Calculated properties

## hexagonal intermetallic UNi2 [P6_3/mmc], (10-10) surface, film thickness 8.4 Å
PBEsol results
D(E) averaged from about 0.2 eV below to about 0.2 eV above E_F: 1.847 states/eV per atom
DOS spin polarization near E_F: 44.32 %
maximum atom-resolved spin moment: 1.463 μB